With r²SCAN, we obtain for a freestanding 0.7-nm-thick (10-10)-oriented thin film of hexagonal ruthenium [P63/mmc] (6-layer slab, Ru-terminated on both sides with an as-cut outer interlayer spacing of 0.78 Å, ordered O adlayer on the top surface at 8.7 atoms/nm²) (remark: magnetic here, unlike the bulk, perhaps spuriously; functionals differ widely on its moments) a density of states at the Fermi energy per conductor atom of 1.09 states/(eV atom).

With RPBE on rescaled r2SCAN geometries, we obtain for a freestanding 2.95-nm-thick (110)-oriented thin film of cubic ruthenium aluminide [Pm-3m] (slab of 14 atomic layers, ordered F adlayer (7.9 atoms/nm²) on the top surface) (remark: functionals differ widely on its moments) a density of states at the Fermi energy per conductor atom of 0.870 states/(eV atom).

With PBEsol on rescaled r2SCAN geometries, we obtain for a free-standing 1.24 nm thick (100) film of CoSi2 [Fm-3m] (9 atomic layers, both faces Si-terminated) a N(EF) of 0.491 states/(eV atom).

With PBEsol on rescaled r2SCAN geometries, we obtain for a free-standing wire, 1.29 nm across and running along [110], of tetragonal niobium arsenide [I41md] (Nb18As18 per period, 36 atoms in total) (remark: partly reconstructed from the ideal cut) a N(EF) of 0.501 states/(eV atom).

With PBEsol on rescaled r2SCAN geometries, we obtain for a freestanding 1.17-nm-thick (001)-oriented thin film of tetragonal molybdenum disilicide [I4/mmm] (9 atomic layers, Si termination top and bottom, bulk-truncated d12(Si–Mo) = 1.29 Å, ordered O adatoms (9.7 nm⁻²) on the top face only) (remark: partly reconstructed from the ideal cut) a density of states at the Fermi energy per conductor atom of 0.242 states/(eV atom).

Calculations on N atoms randomly occupying interstitial sites in tetragonal tungsten disilicide [I4/mmm] (5.8 defects per 100 lattice sites) with GGA-PBEsol yield a N(EF) of 0.14 states/(eV atom).

Calculations on a free-standing wire, 0.45 nm across and running along [100], of cubic aluminum [Fm-3m] (4 atoms/cell) with RPBE on rescaled r2SCAN geometries (remark: run without spin, though it may be magnetic) yield a N(EF) of 0.702 states/(eV atom).

Calculations on a freestanding 1.91-nm-thick (110)-oriented thin film of cubic AlIr [Pm-3m] (9 ML thick) with RPBE on rescaled r2SCAN geometries yield a N(EF) of 0.253 states/(eV atom).

With LDA on PBEsol geometries, we obtain for vacancies created by randomly removing Si atoms in orthorhombic dinickel silicide [Pnma] (c = 12.0/100 per lattice site, or 36% relative to Si sites only) (remark: the lattice partly rebuilt itself on relaxing; not fully relaxed) a N(EF) of 0.68 states/(eV atom).

With GGA-PBEsol, we obtain for O atoms randomly occupying interstitial sites in hexagonal titanium [P63/mmc] (6.2 defects per 100 lattice sites) a N(EF) of 0.88 states/(eV atom).

Calculations on amorphous ScAl (melt-quenched) with LDA on PBEsol geometries (remark: not fully relaxed; a learned potential made the glass) yield a DOS at the Fermi level of 0.92 states/(eV atom) and an energy above the Pm-3m crystal of 0.193 eV/atom.

Calculations on a freestanding 0.62-nm-thick (111)-oriented thin film of cubic copper [Fm-3m] (slab of 3 atomic layers, ordered F adlayer (9 atoms/nm²) on the top surface) with r²SCAN yield a density of states at the Fermi energy per conductor atom of 0.289 states/(eV atom).

With r2SCAN on PBEsol geometries, we obtain for a random distribution of Al on the Ni sublattice of orthorhombic Al3Ni5 [Cmmm] (c = 6.2/100 per lattice site, or 10% relative to Ni sites only) a N(EF) of 0.51 states/(eV atom).

Calculations on a free-standing 0.57 nm thick (110) film of CuAl2 [I4/mcm] (5 atomic layers, both faces Al-terminated and cut 1.35 Å above the next Al layer, with 4.9 F atoms/nm² adsorbed in an ordered layer on the top face) with r²SCAN yield a density of states at the Fermi energy per conductor atom of 0.404 states/(eV atom).

With r²SCAN, we obtain for a free-standing 0.75 nm diameter [111] nanowire of RhSi [P213] (28 atoms per repeat, as Rh14Si14) (remark: partly reconstructed from the ideal cut) a broadened density of states at the Fermi level (EF in the band gap) of 0.0611 states/(eV atom).

With RPBE on rescaled r2SCAN geometries, we obtain for a freestanding 0.77-nm-thick (100)-oriented thin film of orthorhombic nickel monosilicide [Pnma] (12 atomic layers, Si termination top and bottom, bulk-truncated d12(Si–Ni) = 0.87 Å, ordered O adatoms (5.4 nm⁻²) on the top face only) a density of states at the Fermi energy per conductor atom of 0.405 states/(eV atom).